formula & space group & case & experiment & method & computed band gap [eV] \\
\hline
BN & P63/mmc & - & band gap 5.97 eV (hexagonal, single crystal) & vdW-DF-cx & 3.41 \\
NbWTi2O8 & Immm & +4.5% uniaxial strain along [100], other dimensions held & - & vdW-DF-cx & 0.00 \\
InAlO3 & R3c & +4.5% biaxial strain in the (0001) plane & - & PBE0@PBE & 3.88 \\
GeO8Si2Sn & Cmmm & - & - & HSE06 & 4.45 \\